LDA predicts that the (110) facet of cubic ordered Nb0.5Ta0.5Mo [Fm-3m, #225] (4.5 Å thick layer) has a work function Φ of 4.70 eV.